Simulation summary

| Formula | Symmetry | System | Method | Remark | Result |
|---|---|---|---|---|---|
| trigonal InGaNAs | No. 156 | - | WC | doubtful | mean Fermi velocity 3.518 10⁵ m/s |
| cubic gadolinium cobalt titanium oxide (Gd₂CoTiO₆) | No. 225 | - | GGA-PBEsol | - | volume 11 Å³ per atom |
| CdZnSSe | P3m1 | -3% biaxial strain in the (0001) plane, other dimensions held | PET-OMAD-S (machine-learned potential) | - | energy relative to the unstrained cell 17.88 meV/atom; mean in-plane stress, positive in tension -4.341 GPa |
| monoclinic In₃GaPAs₃ | No. 6 | (100)-plane biaxial strain: +1.2% | GGA-PBEsol | - | theoretical band gap 0.0 eV |